DFT results

At the PBEsol (partly with r²SCAN force constants) + T-matrix and Boltzmann transport level, a chlorine-on-carbon substitution (Cl_C) in 3C-carborundum (charge state +1, free-carrier scattering neglected, defect concentration 1 × 10²⁰ cm⁻³) (remark: the same calculation in r2SCAN missed its lab check on dopants that give free carriers; the defect's scattering is probably a little low; may not be converged in the phonon mesh; from a small supercell, whose images affect the defect strongly) shows a lattice thermal conductivity κL at 200 K of 338 W/(m·K), a lattice thermal conductivity κL at 400 K of 167 W/(m·K) and a lattice thermal conductivity κL at 600 K of 116 W/(m·K).